DFT results

Crystal & Space group & Method & Enthalpy of formation [eV per atom] \\
\hline
Sc$_{2}$Si$_{2}$O$_{7}$ & No. 14 & SevenNet-0 (machine-learned potential) & -3.2 \\
Hf$_{2}$FeCo$_{4}$Ni$_{2}$ & No. 5 & r2SCAN & -0.3 \\